DFT results

| formula | space group | system | functional | remark | result |
|---|---|---|---|---|---|
| Co | P63/mmc | cleavage through a sheet of interstitial H in the (0001) plane, 4.78 H per nm² or 1 per 4 primitive cells of the plane, neutral cell, cut between atomic planes 1.98 Å apart | RPBE on rescaled PBEsol geometries | not checked against measurements | change in unrelaxed cleavage energy per H atom with respect to the pristine crystal -0.62 eV; rigid-block cohesive strength estimated at the separation of maximum traction in PBEsol 27.4 GPa; peak traction change Δσ_max/σ_max,0 relative to the pure crystal (estimated at the PBEsol peak opening) -5.4 % |
| silicon | Fd-3m | brittle cleavage on a (111) plane containing an interstitial hydrogen layer, 1.95 H atoms/nm² (1 per 4 primitive surface cells), charge-neutral supercell, cleaved between atomic layers 2.36 Å apart | r²SCAN | not checked against measurements; may be of another magnetic state | change in unrelaxed cleavage energy per H atom with respect to the pristine crystal -2.24 eV; ideal cleavage strength (rigid separation) 17.5 GPa; relative change in peak traction with respect to the pure crystal -21.5 % |
| aluminum | Fm-3m | brittle cleavage on a (111) plane containing an interstitial hydrogen layer, hydrogen sheet concentration 14.52/nm², equivalent to 1 in each primitive planar cell, neutral supercell, split at an interlayer distance of 2.30 Å | r2SCAN+rVV10 on r2SCAN geometries | not checked against measurements; the guests by themselves already part the crystal | change in unrelaxed cleavage energy per H atom with respect to the pristine crystal 0.00 eV; peak cohesive stress in unrelaxed cleavage, approximated by the stress at r2SCAN's peak-stress opening 16.3 GPa; relative change in cohesive strength vs. the pure crystal (estimated at the r2SCAN peak-stress separation) 16.6 % |
| Ru | P63/mmc | cleavage through a sheet of interstitial H in the (0001) plane, 3.95 H per nm² or 1 per 4 primitive cells of the plane, neutral cell, cut between atomic planes 2.13 Å apart | RPBE on rescaled r2SCAN geometries | not checked against measurements | change in unrelaxed cleavage energy per H atom with respect to the pristine crystal -0.97 eV; peak cohesive stress in unrelaxed cleavage, approximated by the stress at r2SCAN's peak-stress opening 32.2 GPa; relative change in cohesive strength vs. the pure crystal (estimated at the r2SCAN peak-stress separation) -7.7 % |
| Mo | Im-3m | cleavage through a sheet of interstitial H in the (100) plane, 20.14 H per nm² or 2 per primitive cell of the plane, neutral cell, cut between atomic planes 1.58 Å apart | r²SCAN | not checked against measurements; r2SCAN probably overstates the clean faces' magnetism | change in unrelaxed cleavage energy per H atom with respect to the pristine crystal -1.10 eV; ideal cleavage strength (rigid separation) 29.6 GPa; relative change in peak traction with respect to the pure crystal -31.0 % |
| carbon | Fd-3m | brittle cleavage on a (111) plane containing an interstitial hydrogen layer, hydrogen sheet concentration 18.24/nm², equivalent to 1 in each primitive planar cell, neutral supercell, split at an interlayer distance of 1.54 Å | PBEsol on rescaled r2SCAN geometries | not checked against measurements; the guests by themselves already part the crystal | change in unrelaxed cleavage energy per H atom with respect to the pristine crystal -4.31 eV; peak cohesive stress in unrelaxed cleavage, approximated by the stress at r2SCAN's peak-stress opening 0.83 GPa; relative change in cohesive strength vs. the pure crystal (estimated at the r2SCAN peak-stress separation) -99.2 % |
| germanium | Fd-3m | brittle cleavage on a (111) plane containing an interstitial hydrogen layer, 3.58 H atoms/nm² (1 per 2 primitive surface cells), charge-neutral supercell, cleaved between atomic layers 2.46 Å apart | PBEsol on rescaled r2SCAN geometries | not checked against measurements; may be of another magnetic state | change in unrelaxed cleavage energy per H atom with respect to the pristine crystal -1.97 eV; peak cohesive stress in unrelaxed cleavage, approximated by the stress at r2SCAN's peak-stress opening 9.74 GPa; relative change in cohesive strength vs. the pure crystal (estimated at the r2SCAN peak-stress separation) -43.0 % |
| Cu | Fm-3m | cleavage through a sheet of interstitial H in the (111) plane, 6.03 H per nm² or 1 per 3 primitive cells of the plane, neutral cell, cut between atomic planes 2.06 Å apart | r²SCAN | not checked against measurements | change in unrelaxed cleavage energy per H atom with respect to the pristine crystal -0.66 eV; ideal cleavage strength (rigid separation) 19.3 GPa; relative change in peak traction with respect to the pure crystal -12.8 % |
| Ir | Fm-3m | cleavage through a sheet of interstitial H in the (111) plane, 3.91 H per nm² or 1 per 4 primitive cells of the plane, neutral cell, cut between atomic planes 2.22 Å apart | PBEsol on rescaled r2SCAN geometries | not checked against measurements | change in unrelaxed cleavage energy per H atom with respect to the pristine crystal -1.32 eV; peak cohesive stress in unrelaxed cleavage, approximated by the stress at r2SCAN's peak-stress opening 38.8 GPa; relative change in cohesive strength vs. the pure crystal (estimated at the r2SCAN peak-stress separation) -13.3 % |
| aluminum nitride | P63mc | brittle cleavage on a (10-10) plane containing an interstitial hydrogen layer, hexagonal wurtzite, hydrogen sheet concentration 3.24 atoms per nm² or 1 for every 2 primitive 2D cells, uncharged cell, split between atomic planes spaced 1.79 Å, each surface exposing both Al and N | PBEsol on rescaled r2SCAN geometries | not checked against measurements | change in unrelaxed cleavage energy per H atom with respect to the pristine crystal -0.99 eV; peak cohesive stress in unrelaxed cleavage, approximated by the stress at r2SCAN's peak-stress opening 39.5 GPa; relative change in cohesive strength vs. the pure crystal (estimated at the r2SCAN peak-stress separation) -6.3 % |
| platinum | Fm-3m | brittle cleavage on a (111) plane containing an interstitial hydrogen layer, 3.72 H atoms/nm² (1 per 4 primitive surface cells), charge-neutral supercell, cleaved between atomic layers 2.27 Å apart | r2SCAN+rVV10 on r2SCAN geometries | not checked against measurements | change in unrelaxed cleavage energy per H atom with respect to the pristine crystal -1.04 eV; peak cohesive stress in unrelaxed cleavage, approximated by the stress at r2SCAN's peak-stress opening 25.1 GPa; relative change in cohesive strength vs. the pure crystal (estimated at the r2SCAN peak-stress separation) -16.1 % |
| indium phosphide | F-43m | brittle cleavage on a (110) plane containing an interstitial hydrogen layer, 4.05 H/nm² (1 per primitive 2D cell) in the cleavage plane, charge-neutral cell, interlayer spacing of 2.09 Å at the cut, both faces terminated by In and P | r2SCAN+rVV10 on r2SCAN geometries | not checked against measurements | change in unrelaxed cleavage energy per H atom with respect to the pristine crystal -1.01 eV; peak cohesive stress in unrelaxed cleavage, approximated by the stress at r2SCAN's peak-stress opening 12.2 GPa; relative change in cohesive strength vs. the pure crystal (estimated at the r2SCAN peak-stress separation) -19.1 % |
| SiC | P63mc | cleavage through a sheet of interstitial H in the (0001) plane, 4H polytype, 12.2 H per nm² or 1 per primitive cell of the plane, neutral cell, cut between atomic planes 1.89 Å apart, with Si outermost on one side and C on the other | PBEsol on rescaled r2SCAN geometries | not checked against measurements; may depend on the slab's thickness; the guests by themselves already part the crystal | change in unrelaxed cleavage energy per H atom with respect to the pristine crystal -3.97 eV |